DFT results

Within PBEsol, zinc-doped ZrO2 in the polar Pca2_1 phase, Zn on 3.12% of cation sites with compensating V_O on 1.56% of O sites (clamped to the polar phase's (111) plane at 0% biaxial strain, in its own lowest orientation, one quasi-random Zr31ZnO63 cell) (remark: not checked against measurements) is found to have a theoretical bandgap energy (counting any defect levels) of 3.48 eV.
Within r2SCAN (VASP), substitutional S solute on the Ag site at a coherent (111) twin boundary in Ag (space group Fm-3m, No. 225) (remark: not checked against measurements) is found to have a segregation energy at the site closest to the fault plane (negative = bound) of -0.024 eV.
Ca/Sn co-substituted wurtzite AlN with cation-site fractions of 16.7% Ca and 16.7% Sn (stress-free, one quasi-random Al32Ca8Sn8N48 cell, lowest unconstrained path found for polarization reversal in 48 formula units) was studied in HSE06 on r2SCAN+rVV10 geometries, where its theoretical bandgap energy (at the transition state) equals 2.23 eV.
the reaction RuO4* → RuO3* + O* on Ru/Si-terminated CsCl-type RuSi(110) precovered with 14.4 Si per nm² (0.97 nm² cell) was studied in optB88-vdW//rev-vdW-DF2 (remark: the same calculation in rev-vdW-DF2 missed its lab check on clean surfaces' barriers; the surface itself rearranges; the barrier may be far too high, as the top wasn't joined to the reactant; no saddle, as the path falls straight to the products; further bonds break past the saddle), where its barrier along the proposed path, relative to the gas-phase reactant equals -7.57 eV.
Within ωB97M-V/SMD//B3LYP-D4, the aqueous cleavage of the Si-H bond of Si(CH3)3-H (a cluster model of hydrogen-rich SiC or SiCO) by OH⁻ (3 further explicit waters, etchant at 1 mol/L, associative path) (remark: this method missed its lab check; the change with temperature is unreliable) is found to have a ΔG‡(80 °C, largest rise from reactants or any earlier minimum) of 89.3 kJ mol⁻¹ and a common logarithm of the transition-state theory (TST) rate per bond per second in 1 molar etchant at 80 °C of -0.3.
Within TASK on r2SCAN geometries, BP (F-43m) with a substitutional tin concentration of 1.3×10²¹ cm⁻³ (3.12% of the boron sublattice) (periodic array of neutral dopants, at the undoped r2SCAN lattice, no spin-orbit coupling) (remark: not checked against measurements) is found to have a M_rms·V_cell for dopant scattering of electrons (q = 0.69 Å⁻¹, states 0.04 eV from E_c) of 3 eV Å³.
Zr on the Hf site neighboring Sc on the Hf site (Zr(Hf)–Sc(Hf)) in monoclinic HfO2 (space group P2_1/c, No. 14) (charge +1, spin 1, about C1 symmetry, nucleus: Zr with 7 O at 2.04 to 2.28 Å, part of the defect, 4.53 Å from the atom with the most spin) was studied in PBEsol on HSE06 geometries (remark: the isotropic part lacks core polarization), where its Zr-91 spin-dipolar hyperfine constant A_dip (A∥ = A_iso + 2A_dip) equals -0.18 MHz.
The reaction O-Si(OMe)3* + H2O → O-Si(OH)(OMe)2* + MeOH (co-reactant's ligand exchange; following O-H* + Si(OMe)4 → O-Si(OMe)3* + MeOH; the grafted Si is bonded to one O of the surface) on a-SiO2 with 4.1 OH/nm² (1.45 nm² cell) was studied in r2SCAN+rVV10 (remark: not checked against measurements; one patch of a glass that a learned potential made), where its adsorption energy of the reactant before it reacts (negative values mean binding) equals -0.51 eV, its reaction energy ΔE, separated reactants → separated products equals 0.23 eV, its best-site reaction energy including product desorption, from separated reactants to separated products (best of the sites found) equals -0.02 eV, its pre-desorption reaction energy, from separated reactants to adsorbed products equals -0.14 eV and its energy cost of desorbing the gaseous product from the surface equals 0.37 eV.
Within LDA on r2SCAN+rVV10 geometries, ferroelectric orthorhombic (Pca2_1) Hf0.5Zr0.5O2(001) sandwiched between RuAl(110) electrodes under short-circuit conditions (8 cation planes thick, ordered alloy, CsCl-type RuAl strained to fit the film, abrupt single-domain model, polarization counted from cubic fluorite, with 1/2 F added for each outermost cation at its top interface, polarized away from the top interface) (remark: not checked against measurements) is found to have a ΔΦ_Bn (top interface, vs. stoichiometric interface) of -0.07 eV.
Within rev-vdW-DF2, an ordered monolayer of the phosphonic acid C12H11O3P (R-PO(OH)2 → RPO3H* + ½ H2, R = biphenyl-4-yl) on bare (0001)-oriented cobalt surface (remark: not checked against measurements; a small difference, which magnifies errors) is found to have a differential reaction energy per molecule from 3.17 to 3.81 molecules/nm² (negative = favorable) of -1.8 eV and a differential reaction energy per molecule from 3.81 to 4.76 molecules/nm² (negative = favorable) of -1.9 eV.
Fe on the Ga site neighboring F on the N site (Fe(Ga)–F(N)) in GaN (charge +2, spin 5/2, about Cs symmetry, nucleus: Ga with 4 N at 1.94 to 1.95 Å, 3.23 Å from the atom with the most spin) was studied in HSE06, where its e²qQ/h for ⁶⁹Ga equals -6.54 MHz, its quadrupolar asymmetry parameter η_Q equals 0.12, its spin-up minus spin-down electron count in the atom's Voronoi cell equals 0.013 electrons, its local s-channel spin population (PAW-sphere projection) equals 0.002 electrons, its atomic p spin population ρ_p (PAW sphere) equals 0.008 electrons and its N_d↑ − N_d↓ in the atom's PAW sphere equals 0.005 electrons.
Within r2SCAN+rVV10, Gd on the As site (Gd(As)) in alpha-As2Se3 (on the 4e site with 3 Se neighbours at a mean 2.42 Å) is found to have a Bader charge of the Gd atom in charge state +2 of 1.85 e and a Bader charge of the Gd atom in charge state 0 of 1.84 e.